## Hf replacing In, plus added H, near the interface of an amorphous HfO<sub>2</sub> layer on amorphous In<sub>2</sub>O<sub>3</sub>, a-In<sub>2</sub>O<sub>3</sub> side of interface 1, d = 3.0 Å
HISS results
remark: one site in one model; includes a wider rearrangement of the stack; the same calculation in HSE06 missed its lab check
ε(+4/+2) − E<sub>VBM</sub>, a-In<sub>2</sub>O<sub>3</sub>: 1.61 eV